{"formula": "Fe7Co4Ga intermetallic", "sg": "P-1", "xc": "r²SCAN", "surface energy of the lowest termination of the easiest face [J/m²]": 1.55, "work function of the lowest termination of the easiest face [eV]": 4.46}
{"formula": "LaMgCu2 intermetallic", "sg": "P63/mmc", "xc": "r²SCAN", "surface energy of the lowest termination of the easiest face [J/m²]": 0.65, "work function of the lowest termination of the easiest face [eV]": 2.42}
{"formula": "hafnium tantalum carbide Hf2TaC3", "sg": "Pnma", "xc": "r²SCAN", "surface energy of the lowest termination of the easiest face [J/m²]": 1.72, "work function of the lowest termination of the easiest face [eV]": 3.46}
{"formula": "magnesium palladium telluride MgPdTe", "sg": "F-43m", "xc": "r²SCAN", "surface energy of the lowest termination of the easiest face [J/m²]": 0.53}
{"formula": "YMnAl intermetallic", "sg": "Imma", "xc": "r²SCAN", "surface energy of the lowest termination of the easiest face [J/m²]": 1.07, "work function of the lowest termination of the easiest face [eV]": 3.17}
{"formula": "monoclinic Bi2Rh", "xc": "r2SCAN+rVV10", "surface energy of the lowest termination of the easiest face [J/m²]": 0.65, "work function of the lowest termination of the easiest face [eV]": 4.11}
{"formula": "zirconium oxide Zr3O", "sg": "R32", "xc": "r²SCAN", "surface energy of the lowest termination of the easiest face [J/m²]": 1.72, "work function of the lowest termination of the easiest face [eV]": 3.79}
{"formula": "scandium boride Sc3B4", "sg": "R-3m", "xc": "r2SCAN+rVV10", "surface energy of the lowest termination of the easiest face [J/m²]": 1.38, "work function of the lowest termination of the easiest face [eV]": 4.16}
{"formula": "P3Sc4Te", "sg": "R-3m", "xc": "r2SCAN+rVV10", "surface energy of the lowest termination of the easiest face [J/m²]": 0.88, "work function of the lowest termination of the easiest face [eV]": 3.75}
{"formula": "magnesium tantalum nitride Mg5Ta3N8", "sg": "R-3m", "xc": "r²SCAN", "surface energy of the lowest termination of the easiest face [J/m²]": 1.20, "work function of the lowest termination of the easiest face [eV]": 2.84}
{"formula": "Sc4Pd2In5 intermetallic", "sg": "P2/m", "xc": "r²SCAN", "surface energy of the lowest termination of the easiest face [J/m²]": 0.91}
{"formula": "Y2ZnAl3", "sg": "R-3m", "xc": "r²SCAN", "surface energy of the lowest termination of the easiest face [J/m²]": 1.30}
{"formula": "HfWSi", "sg": "Pnma", "xc": "r²SCAN", "surface energy of the lowest termination of the easiest face [J/m²]": 2.43}
{"formula": "ZrMnP", "sg": "Pnma", "xc": "r²SCAN", "surface energy of the lowest termination of the easiest face [J/m²]": 1.67, "work function of the lowest termination of the easiest face [eV]": 3.97}
{"formula": "C15 CaNi2", "sg": "Fd-3m", "xc": "r²SCAN", "surface energy of the lowest termination of the easiest face [J/m²]": 0.87, "work function of the lowest termination of the easiest face [eV]": 2.92}
{"formula": "scandium hafnium nitride Sc2Hf3N4", "sg": "P-3m1", "xc": "r²SCAN", "surface energy of the lowest termination of the easiest face [J/m²]": 1.60}
{"formula": "BaNbO6SrZr", "sg": "F-43m", "xc": "GGA-PBEsol", "surface energy of the lowest termination of the easiest face [J/m²]": 0.53, "work function of the lowest termination of the easiest face [eV]": 1.41}
{"formula": "Co5Ga intermetallic", "sg": "C2/m", "xc": "r²SCAN", "surface energy of the lowest termination of the easiest face [J/m²]": 1.77, "work function of the lowest termination of the easiest face [eV]": 4.64}
{"formula": "strontium aluminum silicide SrAlSi", "sg": "P-6m2", "xc": "r2SCAN+rVV10", "surface energy of the lowest termination of the easiest face [J/m²]": 0.86, "work function of the lowest termination of the easiest face [eV]": 3.19}
{"formula": "zirconium niobium oxide Zr3NbO", "sg": "Pm-3m", "xc": "r²SCAN", "surface energy of the lowest termination of the easiest face [J/m²]": 1.40, "work function of the lowest termination of the easiest face [eV]": 3.13}
{"formula": "La11Rh4Ga9 intermetallic", "sg": "Cmmm", "xc": "r²SCAN", "surface energy of the lowest termination of the easiest face [J/m²]": 0.68}
{"formula": "zirconium copper oxide Zr3Cu3O", "sg": "Fd-3m", "xc": "r²SCAN", "surface energy of the lowest termination of the easiest face [J/m²]": 1.60, "work function of the lowest termination of the easiest face [eV]": 4.00}
{"formula": "InSb4Te7", "sg": "P-3m1", "xc": "r2SCAN+rVV10", "surface energy of the lowest termination of the easiest face [J/m²]": 0.15, "work function of the lowest termination of the easiest face [eV]": 4.66}
{"formula": "hafnium tin carbide MAX phase", "xc": "r²SCAN", "surface energy of the lowest termination of the easiest face [J/m²]": 1.20, "work function of the lowest termination of the easiest face [eV]": 5.15}
{"formula": "TaW3", "sg": "Fm-3m", "xc": "r²SCAN", "surface energy of the lowest termination of the easiest face [J/m²]": 3.24, "work function of the lowest termination of the easiest face [eV]": 4.84}
{"formula": "ScPt2Si", "sg": "Pnma", "xc": "r²SCAN", "surface energy of the lowest termination of the easiest face [J/m²]": 1.62, "work function of the lowest termination of the easiest face [eV]": 4.55}
{"formula": "AlTi4N3", "sg": "P63/mmc", "xc": "r²SCAN", "surface energy of the lowest termination of the easiest face [J/m²]": 1.91, "work function of the lowest termination of the easiest face [eV]": 3.49}
{"formula": "NbV intermetallic", "sg": "Pm-3m", "xc": "r²SCAN", "surface energy of the lowest termination of the easiest face [J/m²]": 2.19, "work function of the lowest termination of the easiest face [eV]": 4.72}
{"formula": "yttrium indium nitride Y3InN2", "sg": "P63/mmc", "xc": "r²SCAN", "surface energy of the lowest termination of the easiest face [J/m²]": 1.31, "work function of the lowest termination of the easiest face [eV]": 4.38}
{"formula": "scandium magnesium nitride Sc3MgN", "sg": "Pm-3m", "xc": "r²SCAN", "surface energy of the lowest termination of the easiest face [J/m²]": 1.04, "work function of the lowest termination of the easiest face [eV]": 3.14}
{"formula": "Sb2TeY3", "sg": "I4/mmm", "xc": "r²SCAN", "surface energy of the lowest termination of the easiest face [J/m²]": 0.43, "work function of the lowest termination of the easiest face [eV]": 2.77}
{"formula": "Th2Cu2In intermetallic", "sg": "Cmmm", "xc": "r²SCAN", "surface energy of the lowest termination of the easiest face [J/m²]": 1.12, "work function of the lowest termination of the easiest face [eV]": 2.91}